## diffusion of the pair of substitutional S and a vacancy on Ir sites along the Σ5 (310)[001] symmetric tilt grain boundary in CsCl-type IrAl
r²SCAN results
remark: not checked against measurements
point-defect segregation energy from bulk IrAl (negative if exothermic): -1.39 eV